## interstitial carbon close to the interface of SiO2 with the (1-100) face of 4H-SiC, 6.2 Å into the 4H-SiC from interface 2, bonded to 1 C + 2 Si at charge +2, bonded to 4 Si at charge -2
DFT-HSE06 results
remark: one site in one model; its depth differs with its charge; this method missed its lab check; includes rebonding
vertical transition level for charge 0 to -1 above the VBM of 4H-SiC: 3.11 eV
E(q = -1, geometry of q = 0) − E(q = -1, relaxed geometry): 0.82 eV
vertical transition level for charge -1 to 0 above the VBM of 4H-SiC: 1.72 eV
E(q = 0, geometry of q = -1) − E(q = 0, relaxed geometry): 0.57 eV
total mass-weighted displacement, 0/-1: 10.3 amu^½ Å

## interstitial hydrogen close to the interface of Al2O3 with the (0001) face of 4H-SiC, 2.4 Å into the amorphous Al2O3 from interface 2, the C face, (000-1), of 4H-SiC against Al2O3, bonded to 1 O at charge +1, bonded to 2 Al at charge -1
DFT-HSE06 results
remark: one site in one model; one charge is only metastable; the H stays a proton, with its electrons on the stack's own atoms; its depth differs with its charge; this method missed its lab check; includes rebonding
vertical transition level for charge 0 to +1 above the VBM of 4H-SiC: 0.98 eV
E(q = +1, geometry of q = 0) − E(q = +1, relaxed geometry): 2.92 eV
total mass-weighted displacement, +1/0: 14.3 amu^½ Å